First-principles data

HSEsol predicts that a GaScY$_{2}$N$_{4}$(010) slab (Cm) (t$_{film}$ = 8.1 Å) has a theoretical band gap of 1.41 eV.
r²SCAN predicts that a tetragonal WSi$_{2}$(001) slab (t$_{film}$ = 15.7 Å) has a work function of 4.59 eV. Experimentally, WSi2 (I4/mmm) has a work function of 4.7 eV (approximate mid-value of reported values).
r²SCAN predicts that a Te dopant on an As site (TeAs) (site 2 of 2) in Al$_{6}$As$_{4}$SbP (C222) (12.5% Te-doped) has a lattice parameter along the a axis of 5.757 Å, a lattice constant b of 17.15 Å, a cell length c of 5.801 Å, an average of the 4 shortest interatomic distances from the doping site of 2.702 Å and a change in average atomic volume of 1.789 %.
PBEsol gives TiIrSi2 (Pmc21) a ΔE$_{f}$ of -0.60 eV per atom.
LDA gives a Ta dopant on a Mo site (TaMo) (next to 8 Mo) in ordered W$_{0.25}$Mo$_{0.75}$ (Cmmm) (8.33% Ta-doped) (remark: doubtful: the k-mesh, or the interpolation on it, may be too coarse) a mean density of states in a window of roughly ±0.4 eV centred on E$_{F}$ of 0.546 states/eV per atom.
PBE+D3 predicts that the (10-10) surface of wurtzite AlN (P63mc) (21.4 Å film) (remark: doubtful: it includes the strain energy of another functional's geometry) has a surface energy σ of 2.78 J/m².
r²SCAN gives a two-dimensional crystal of MgCl$_{2}$ an average in-plane Young's modulus of the sheet of 33.92 N/m.
rev-vdW-DF2 predicts that a two-dimensional crystal of ZrHf$_{3}$S$_{5}$Se$_{3}$ (Pm) (2L) (remark: doubtful) has a conduction band minimum below the vacuum level of 5.39 eV.
PBE+D3(BJ) gives the (11-20) surface of MgZnSe2 (P3m1) (4.1 Å film) a conduction band minimum below the vacuum level of 3.19 eV.
PBE predicts that a NiVF(11-20) slab (R3m) (t$_{film}$ = 6.6 Å) has a work function of 3.91 eV.
HSE06 predicts that a theta-Al$_{2}$O$_{3}$(100) slab (t$_{film}$ = 11.6 Å) has a theoretical band gap of 5.98 eV. When bulk Al2O3 (θ, C2/m) is measured, the band gap is 7.4 eV.
PBEsol predicts that Li$_{2}$GeO$_{3}$ (Cmc2$_{1}$) has a ΔE$_{f}$ of -2.05 eV per atom.
rev-vdW-DF2 gives an ordered Sc$_{0.8}$In$_{0.2}$N(001) slab (I4/m) (t$_{film}$ = 4.5 Å) (remark: doubtful: it includes the strain energy of another functional's geometry) a surface energy σ of 1.27 J/m².
PBEsol gives a neutral Ni-on-Al antisite (next to 2 Co and 6 Ni) in CoNi2Al3 (P-3m1) (36-atom cell, from the pure elements) an E$_{f}$ of 1.21 eV.
optB88-vdW gives the (001) surface of HfO2 (Pbca) (15.2 Å film) (remark: doubtful: it includes the strain energy of another functional's geometry) a surface energy σ of 2.09 J/m².
PET-OMAD-S (machine-learned potential) gives a neutral Pd vacancy defect (VPd) (next to 12 Pd) in Pd$_{7}$Li (Fm-3m) (in the palladium-rich limit, using a cell of 32 atoms) an E$_{f}$ of 1.81 eV.
PBE gives a NiAs-type CrTe(11-20) slab (P6$_{3}$/mmc) (t$_{film}$ = 8.3 Å) a surface energy σ of 0.45 J/m².
PBE predicts that the (111) surface of MgZr3 (Pm-3m) (7.7 Å film) has a mean density of states in a window of roughly ±0.2 eV centred on E$_{F}$ of 1.635 states/eV per atom.
PBE gives a GaCuTe$_{2}$(11-20) slab (R-3m) (t$_{film}$ = 8.1 Å) an average nearest-neighbor distance ⟨d$_{NN}$⟩ of 2.670 Å, a geometric slab thickness excluding atomic radii of 6.221 Å and a minimum nearest-neighbour distance of 2.618 Å.
LDA gives a neutral S vacancy (next to 3 In) in InGaS2 (P-6m2) (32-atom cell, from the pure elements) (remark: doubtful: it includes the strain energy of another functional's geometry) an E$_{f}$ of 2.29 eV.
PBE predicts that the (10-10) surface of YRe2 (P63/mmc) (9.4 Å film) has a work function of 3.12 eV.
r²SCAN predicts that a N dopant on a C site (NC) (next to 3 Si and 1 W) in WSiC$_{2}$ (P3m1) (on 1 of 18 sublattice sites) (remark: doubtful: it includes the strain energy of another functional's geometry) has a substitutional energy of -1.35 eV.
HSE06 predicts that a SnPb$_{4}$Se$_{5}$(100) slab (I4/mmm) (t$_{film}$ = 4.3 Å) has an ionisation energy of 4.98 eV.
r²SCAN predicts that PdRuSi$_{4}$ (R-3m) has a lattice parameter along the a axis of 4.015 Å and a cell length c of 19.80 Å.
LDA gives neutral interstitial N ($\mathrm{N_{i}}$) in TiSi (Cmmm) (in the silicon-rich limit, using a cell of 32 atoms) (remark: doubtful: it includes the strain energy of another functional's geometry) an E$_{f}$ of -1.00 eV.
PET-OMat-S (machine-learned potential) predicts that InGaAl4N6 (Cm) has a ΔE$_{f}$ of -1.00 eV per atom.
PBE+D3(BJ) predicts that a sheet of SbVN2Cl2 (R3m) (1 layer) has a ΔE$_{f}$ of -0.37 eV per atom.
LDA predicts that a neutral Ta interstitial in TaNbC2 (P-6m2) (32-atom cell) has a mean density of states in a window of roughly ±0.4 eV centred on E$_{F}$ of 0.384 states/eV per atom.
r²SCAN predicts that a Br dopant on a Se site (BrSe) (6-fold site) in a sheet of Sb$_{4}$SSe$_{2}$Te$_{3}$ (on 1 of 4 sublattice sites) (remark: doubtful) has a work function of 4.33 eV.
PBEsol gives a P dopant on a Se site (PSe) in Zn$_{2}$Mg$_{2}$S$_{3}$Se (P3m1) (on 1 of 4 sublattice sites) (remark: doubtful: the moment doesn't fit the electron count, so bands are partly filled on this k-mesh) a total magnetic moment per cell of 0.556 μ_B and a maximum atom-resolved spin moment of 0.119 μ_B.
r²SCAN+rVV10 predicts that a Hf$_{4}$CN(010) slab (Cmmm) (t$_{film}$ = 11.4 Å) (remark: doubtful: it includes the strain energy of another functional's geometry) has a surface energy σ of 2.58 J/m².
HSE06@PBE gives a double perovskite TaLa$_{2}$LiO$_{6}$(010) slab (t$_{film}$ = 5.8 Å) a conduction band minimum below the vacuum level of 1.48 eV.